HSE06 predicts that lanthanum substituting for aluminum next to yttrium substituting for aluminum in α-Al2O3 (charge +2, spin 1, about C1 symmetry, nucleus: O with 3 Al at 1.86 to 1.92 Å, 1 O at 2.11 Å and 1 La at 2.24 Å, 2.11 Å from the atom with the most spin) has a principal ¹⁷O hyperfine value (smallest in size) of -7.78 MHz, a principal ¹⁷O hyperfine value (middle in size) of -8.07 MHz, a principal ¹⁷O hyperfine value (largest in size) of -89.8 MHz and a core-polarization part of the isotropic ¹⁷O hyperfine coupling of 22.9 MHz.
HSE06 predicts that interstitial Rh in monoclinic HfO2 in P21/c (charge +2, spin 1/2, about Ci symmetry, nucleus: O with 1 Rh at 2.00 Å and 3 Hf at 2.13 to 2.21 Å, 2.0 Å from the atom with the most spin, mean of 2 alike) has a principal ¹⁷O hyperfine value (smallest in size) of 0.80 MHz, a principal ¹⁷O hyperfine value (middle in size) of -0.97 MHz, a principal ¹⁷O hyperfine value (largest in size) of -9.67 MHz and a core-polarization part of the isotropic ¹⁷O hyperfine coupling of 0.97 MHz.
HSE06 predicts that lanthanum substituting for zirconium next to titanium substituting for hafnium in Hf1 O4 Zr1 in Pc (polar orthorhombic phase, Hf and Zr in alternate (001) planes, charge 0, spin 1/2, about C1 symmetry, nucleus: O with 2 Zr at 2.05 to 2.18 Å and 1 Hf at 2.11 Å, 2.62 Å from the atom with the most spin) (remark: a lower, rearranged state exists) has a principal ¹⁷O hyperfine value (smallest in size) of 0.40 MHz, a principal ¹⁷O hyperfine value (middle in size) of 0.64 MHz, a principal ¹⁷O hyperfine value (largest in size) of -21.6 MHz and a core-polarization part of the isotropic ¹⁷O hyperfine coupling of 6.18 MHz.
HSE06 gives Mo on Zn's site in wurtzite ZnO in P63mc (charge +2, spin 1, about C3v symmetry, nucleus: O with 3 Zn at 2.03 Å and 1 Mo at 2.08 Å, 2.08 Å from the atom with the most spin) a principal ¹⁷O hyperfine value (smallest in size) of -3.26 MHz, a principal ¹⁷O hyperfine value (middle in size) of -3.26 MHz, a principal ¹⁷O hyperfine value (largest in size) of 6.28 MHz and a core-polarization part of the isotropic ¹⁷O hyperfine coupling of 3.31 MHz.